Calculated properties

## orthorhombic CdCu2GeSe2Te2 (Fmm2)
DFT-PBEsol results
ΔE_f: -0.21 eV per atom

## Ca3Pd, (010) film, about 10 Å thick
DFT-PBEsol results
lattice parameter a: 6.539 Å
unit cell dimension b: 7.656 Å
average distance from each atom to its closest neighbor: 2.925 Å
separation of the outermost nuclei along the surface normal: 8.130 Å

## Ti4N3 (R-3m), (11-20) surface, 7.4 Å film
DFT-PBEsol results
density of states N(E) averaged over approximately E_F ± 0.2 eV: 0.557 states/eV per atom

## MnGa2 (P4/mmm), Mo substituting for Mn, 25% Mo
PBEsol+DMFT results
largest paramagnetic-state d-shell local moment at long times: 2.923 μ_B
highest instantaneous on-site magnetic moment of the d electrons: 3.215 μ_B

## Cs3IrH6 (Fm-3m), (110) surface, 9.5 Å film
TM results
IP: 3.12 eV

## cubic YZn4Zr (F-43m), V_Y (q = 0), supercell size: 24 atoms
DFT (LDA) results
density of states N(E) averaged over approximately E_F ± 0.4 eV: 0.793 states/eV per atom

## cubic F6GeTl2 (Fm-3m)
r2SCAN-L results
hole effective mass (harmonic mean over directions): 1.332 m_e

## rhombohedral Co2Si3V(11-20) surface (R3m), film 3.7 angstroms in thickness
DFT (LDA) results
remark: doubtful: it includes the strain energy of another functional's geometry
γ_surf: 2.42 J/m^2

## Rh5Cu (C2/m), (010) surface, 7.5 Å film
HISS results
work function: 5.20 eV

## Zr8Rh (I4/mmm)
PBEsol+DMFT results
largest paramagnetic-state d-shell local moment at long times: 0.017 μ_B
highest instantaneous on-site magnetic moment of the d electrons: 1.235 μ_B
quasi-particle mass in units of the bare band mass: 1.005

## rhombohedral Cr9Mo4 (R-3m)
optB88-vdW results
remark: doubtful: it includes the strain energy of another functional's geometry
ΔE_f: 0.11 eV per atom

## orthorhombic Ga5PSb4(010) surface (Imm2), film 10.6 angstroms in thickness
MGGAC results
EA: 4.03 eV